DFT results

Calculations on tetragonal Co₃PdNi₂ (P4/mmm) with PET-OMat-S (machine-learned potential) yield a shear modulus (VRH average) of 88.00 GPa, a VRH Young's modulus of 226.6 GPa, an elastic stiffness coefficient c11 of 338.6 GPa, an elastic stiffness coefficient c12 of 77.37 GPa, an elastic stiffness coefficient c13 of 135.3 GPa and an elastic stiffness coefficient c33 of 234.0 GPa.
With MACE-MPA-0 (machine-learned potential), we obtain for PdPtGe (P4/nmm) a shear modulus (VRH average) of 20.45 GPa, a VRH Young's modulus of 58.84 GPa, an elastic stiffness coefficient c11 of 180.4 GPa, an elastic stiffness coefficient c12 of 153.5 GPa, an elastic stiffness coefficient c13 of 130.3 GPa and an elastic stiffness coefficient c33 of 254.3 GPa.
Calculations on rhombohedral Zr₈C₅N₃ (R3̄m) with PET-OMAD-S (machine-learned potential) yield a shear modulus (VRH average) of 154.4 GPa, a VRH Young's modulus of 377.2 GPa, an elastic stiffness coefficient c11 of 423.4 GPa, an elastic stiffness coefficient c12 of 116.2 GPa, an elastic stiffness coefficient c13 of 138.9 GPa and an elastic stiffness coefficient c33 of 397.9 GPa.
With PET-OMat-S (machine-learned potential), we obtain for RbLiTeCl6 (P312) a shear modulus (VRH average) of 5.23 GPa, a VRH Young's modulus of 13.70 GPa, an elastic stiffness coefficient c11 of 22.62 GPa, an elastic stiffness coefficient c12 of 9.90 GPa, an elastic stiffness coefficient c13 of 7.87 GPa and an elastic stiffness coefficient c33 of 14.54 GPa.